Computed values

At the r2SCAN meta-GGA level, ScHfPSe [R3m] shows an unscreened intraband plasma energy of 1.91 eV, a lowest of the three principal unscreened plasma energies of 1.28 eV, a lowest plasmon energy of 19.24 eV, a total solar absorptance of an opaque surface of 51 %, a light transmittance τv of a 10 nm layer of 44 % and an energy width ΔE of the hyperbolic window of 0.00 eV.
According to r2SCAN meta-GGA, Os₄Lu₃Si₁₃ [Pm3̄n, #223] has an unscreened intraband plasma energy of 1.98 eV, a lowest plasmon energy of 19.74 eV, a total solar absorptance of an opaque surface of 53 %, a light transmittance τv of a 10 nm layer of 22 % and a mean imaginary dielectric constant ε₂ due to interband transitions at wavelengths of 800 to 2500 nm of 21.
At the r2SCAN meta-GGA level, Mg8AgZn2 [Immm] shows an unscreened intraband plasma energy of 5.93 eV, a lowest of the three principal unscreened plasma energies of 5.73 eV, a lowest plasmon energy of 10.88 eV, a plasmonic quality factor −ε1/ε2 at 633 nm of 1.1, a total solar absorptance of an opaque surface of 22 % and a light transmittance τv of a 10 nm layer of 15 %.
According to r2SCAN meta-GGA, RhMgLi₂O₄ [P2/m, #10] has an unscreened intraband plasma energy of 1.38 eV, a lowest of the three principal unscreened plasma energies of 0.62 eV, a lowest plasmon energy of 0.80 eV, a width of the transparent region above the plasmon frequency of 0.79 eV, a total solar absorptance of an opaque surface of 80 % and a light transmittance τv of a 10 nm layer of 83 %.
At the r2SCAN meta-GGA level, YAu4GaAl2 [R-3m] shows an unscreened intraband plasma energy of 5.60 eV, a lowest of the three principal unscreened plasma energies of 3.19 eV, a lowest plasmon energy of 13.31 eV, a plasmonic quality factor −ε1/ε2 at 633 nm of 0.21, a total solar absorptance of an opaque surface of 33 % and a light transmittance τv of a 10 nm layer of 17 %.
At the r2SCAN meta-GGA level, Sc₄PS₃ [I4/mmm, #139] shows an unscreened intraband plasma energy of 5.10 eV, a lowest of the three principal unscreened plasma energies of 3.23 eV, a lowest plasmon energy of 2.15 eV, a width of the transparent region above the plasmon frequency of 0.00 eV, a plasmonic quality factor −ε1/ε2 at 633 nm of 0.98 and a total solar absorptance of an opaque surface of 40 %.
At the r2SCAN meta-GGA level, Ag₂PdS [Cmcm, #63] shows an unscreened intraband plasma energy of 2.17 eV, a lowest of the three principal unscreened plasma energies of 1.15 eV, a total solar absorptance of an opaque surface of 57 %, a light transmittance τv of a 10 nm layer of 36 %, an energy width ΔE of the hyperbolic window of 0.01 eV and a mean imaginary dielectric constant ε₂ due to interband transitions at wavelengths of 800 to 2500 nm of 14.
According to r2SCAN meta-GGA, TaV2B [Cmcm] has an unscreened intraband plasma energy of 3.54 eV, a lowest of the three principal unscreened plasma energies of 2.80 eV, a lowest plasmon energy of 21.96 eV, a total solar absorptance of an opaque surface of 43 %, a light transmittance τv of a 10 nm layer of 20 % and an energy width ΔE of the hyperbolic window of 0.00 eV.
According to r2SCAN meta-GGA, SnPtPd₂ [P4/mmm, #123] has an unscreened intraband plasma energy of 1.95 eV, a lowest of the three principal unscreened plasma energies of 1.88 eV, a plasmonic quality factor −ε1/ε2 at 633 nm of 0.19, a total solar absorptance of an opaque surface of 36 %, a light transmittance τv of a 10 nm layer of 13 % and a mean imaginary dielectric constant ε₂ due to interband transitions at wavelengths of 800 to 2500 nm of 41.
At the r2SCAN meta-GGA level, Ti2MnIr [Fm-3m] shows an unscreened intraband plasma energy of 3.21 eV, a lowest plasmon energy of 13.47 eV, a total solar absorptance of an opaque surface of 42 %, a light transmittance τv of a 10 nm layer of 8 % and a mean imaginary dielectric constant ε₂ due to interband transitions at wavelengths of 800 to 2500 nm of 16.
According to r2SCAN meta-GGA, FeB4 [P63/mmc] has an unscreened intraband plasma energy of 4.23 eV, a lowest of the three principal unscreened plasma energies of 3.93 eV, a threshold photon energy ħω_ib for interband absorption of 0.58 eV, a total solar absorptance of an opaque surface of 51 %, a light transmittance τv of a 10 nm layer of 26 % and an energy width ΔE of the hyperbolic window of 0.00 eV.
At the r2SCAN meta-GGA level, Sc₈PTe₃Se₃ [R3̄m, #166] shows an unscreened intraband plasma energy of 2.21 eV, a lowest of the three principal unscreened plasma energies of 1.47 eV, a lowest plasmon energy of 17.02 eV, a plasmonic quality factor −ε1/ε2 at 633 nm of 0.26, a total solar absorptance of an opaque surface of 53 % and a light transmittance τv of a 10 nm layer of 54 %.
According to r2SCAN meta-GGA, Ga₆NiLa₂ [Fm3̄m, #225] has an unscreened intraband plasma energy of 3.97 eV, a lowest plasmon energy of 13.77 eV, a total solar absorptance of an opaque surface of 39 %, a light transmittance τv of a 10 nm layer of 16 % and a mean imaginary dielectric constant ε₂ due to interband transitions at wavelengths of 800 to 2500 nm of 38.
According to r2SCAN meta-GGA, In₃Pt₁₂Ti [P4/mmm, #123] has an unscreened intraband plasma energy of 3.49 eV, a lowest of the three principal unscreened plasma energies of 2.94 eV, a lowest plasmon energy of 23.24 eV, a total solar absorptance of an opaque surface of 38 %, a light transmittance τv of a 10 nm layer of 11 % and an energy width ΔE of the hyperbolic window of 0.00 eV.
According to r2SCAN meta-GGA, PdNdGe₂ [Cmcm, #63] has an unscreened intraband plasma energy of 4.59 eV, a lowest of the three principal unscreened plasma energies of 3.31 eV, a lowest plasmon energy of 15.38 eV, a total solar absorptance of an opaque surface of 42 %, a light transmittance τv of a 10 nm layer of 27 % and an energy width ΔE of the hyperbolic window of 0.00 eV.
According to r2SCAN meta-GGA, SnIrLu [P6̄2m, #189] has an unscreened intraband plasma energy of 3.80 eV, a lowest of the three principal unscreened plasma energies of 3.01 eV, a lowest plasmon energy of 16.22 eV, a total solar absorptance of an opaque surface of 51 %, a light transmittance τv of a 10 nm layer of 34 % and an energy width ΔE of the hyperbolic window of 0.00 eV.